Computed values

Crystal; Space group; System; Theory; Remark; Result
monoclinic HfO2; P21/c; W on Hf's site next to a vacancy of O, charge 0, spin 1, on the O site with 4 Hf at a mean 2.20 Å, about C1 symmetry; PBEsol on HSE06 geometries; -; "summed spin population Σρ(Hf) 0.10 electrons; summed spin population Σρ(O) 0.48 electrons; summed spin population Σρ(W) 1.43 electrons"
HfZrO4; Pc; Y on Hf's site, polar orthorhombic phase, Hf and Zr in alternate (001) planes, charge 0, spin 1/2, about C1 symmetry; PBEsol on HSE06 geometries; "a lower, rearranged state exists; the defect's images may have set the spin's place"; "summed spin population Σρ(Hf) -0.02 electrons; summed spin population Σρ(O) 1.03 electrons; summed spin population Σρ(Y) 0.00 electrons; summed spin population Σρ(Zr) -0.01 electrons"